Task: estimate the ωB97X-D3(BJ) result for the gas-phase ligand exchange Ti(N(CH3)2)4 + BH3 → TiH(N(CH3)2)3 + BH2N(CH3)2.
Answer: length of the new titanium–hydrogen bond in the first reaction product 1.73 angstrom, Mayer's bond order for the new titanium-hydrogen bond in the first-listed product 0.92, q_Ti (Hirshfeld, product 1) 0.43 e, new B–N bond length in the second product 1.39 angstrom, B–N Mayer bond order in the second product (new bond) 1.45 and Hirshfeld (stockholder) charge on the second product's B atom 0.10 e

Q: What does r²SCAN+rVV10//rev-vdW-DF2 give for breakdown of CHCCCCH already adsorbed on molybdenum (110) into CHCCC* and CH* (remark: not checked against measurements)?
A: The energy of reaction with all species adsorbed separately is -0.81 eV.

Q: What does r²SCAN+rVV10 give for tetragonal ZrO<sub>2</sub> in P42/nmc with Ca at 3.12% of the cation sites, compensating O vacancies at 1.56% and non-compensating O vacancies at 1.56% of the O sites (zero pressure, one Zr<sub>31</sub>CaO<sub>62</sub> SQS) (remark: this method missed its lab check)?
A: The ⟨ε^S⟩, static relative permittivity is 46.3, the minimum principal value of the static relative permittivity tensor at fixed strain is 20.2, the intermediate principal static dielectric constant at constant strain is 56.9 and the largest principal static dielectric constant at fixed strain is 61.8.

Q: What does RPBE give for Mo self-diffusion along the coincidence interface of Mo(110) with Ti(0001) (15:14 surface cells in registry, relative rotation 0.4°, titanium strained by 1.4% and -0.6%) (remark: the same calculation in r2SCAN missed its lab check; an idealized interface; may depend on the cell's width; metastable, as the host can rebuild around the defect; the interface's composition is only metastable; not relaxed in its magnetic state)?
A: The self-interstitial formation energy in Mo is -0.61 eV.

Task: estimate the DLPNO-CCSD(T)/CBS//B3LYP-D4 plus ωB97M-V/SMD solvation result for the aqueous reaction H3FO6Si4 (SMILES F[Si]12O[SiH]3O[SiH](O[SiH](O3)O1)O2) + H3PO4 → H6FO10PSi4 (SMILES O=P(O)(O)O[Si]1(F)O[SiH]2O[SiH](O)O[SiH](O2)O1) (1 M undissociated species in pure water, implicit solvent only) (remark: checked against only a few measurements).
Answer: ΔG of reaction (25 °C) -53.3 kJ/mol

Task: estimate the ωB97M-V/C-PCM//B3LYP-D4 result for OH⁻-induced cleavage in water of the Si–Ge bond in a Si(OSiH<sub>3</sub>)<sub>3</sub>-GeH<sub>3</sub> cluster representing SiGe below its native oxide layer (3 added explicit waters, c(etchant) = 1 mol/L, along the associative path) (remark: this method missed its lab check; the change with temperature is unreliable; ωB97M-V's barriers for Ge and SiGe are far above those from measured etch rates).
Answer: log10 of the pseudo-first-order Eyring rate constant per bond in s⁻¹ at 80 °C and 1 mol/L etchant 4.8

Q: What does r²SCAN+rVV10 give for initially clean Al(110) after adsorption of 6.7 I atoms per nm² (0.90 nm² surface cell) (remark: from a provisional projection)?
A: The mean ICOHP of the intact Al–Al back bonds before modification, for surface Al bonded to 1 I of the added atoms is -2.21 eV and the mean ICOHP per intact Al–Al back bond in the modified surface, surface Al carrying 1 added I is -2.03 eV.

Q: What does rev-vdW-DF2 give for adsorbed CH<sub>3</sub>N(CH)CH<sub>3</sub> on Al-terminated Al<sub>3</sub>Ti(110)?
A: The sum of net atomic Bader charges over the adsorbate is -1.46 e, the ΔΦ<sub>ads</sub> at an area of 1.4 nm² per adsorbate is -0.51 eV and the upper end of the adsorbate's harmonic vibrational spectrum is 3014 cm-1.

Task: estimate the r²SCAN on r²SCAN+rVV10 geometries result for a free-standing (100) film of 3 cation layers cut from antipolar orthorhombic (Pbca) HfO2 (indexed on a 10.0 × 5.2 × 5.0 Å cell, bare) (remark: not checked against measurements).
Answer: bulk energy of the parent phase with respect to monoclinic P21/c bulk 44.1 meV per cation

Task: estimate the optB88-vdW//PBE0-D3(BJ) result for the gas-phase reaction Al(N(CH3)2)(C2H5)2 → AlH(C2H5)2 + CH3NCH2 (remark: not checked against measurements).
Answer: ΔH<sub>rxn</sub> at 298 K 176.1 kJ/mol

Q: What does r2SCAN give for the nitrogen-vacancy pair (N<sub>C</sub>–v<sub>Si</sub>) in 4H-SiC (4H, q = -3, Cs symmetry)?
A: The mean N–Si distance (defect N to 3 Si neighbours) is 1.764 angstrom and the total magnetic moment (spin contribution) is 0 μB.

Task: estimate the rev-vdW-DF2 result for one boron atom incorporated substitutionally on the tantalum sublattice 3.7 Å beneath the epsilon-TaN(10-11) surface terminated by nitrogen (off-site relaxation of B) (remark: this method missed its lab check on pure metals).
Answer: substitutional impurity formation energy (μ_B set by gaseous BH<sub>3</sub> minus 3/2 H<sub>2</sub>, μ_Ta by bulk solid Ta) 3.56 eV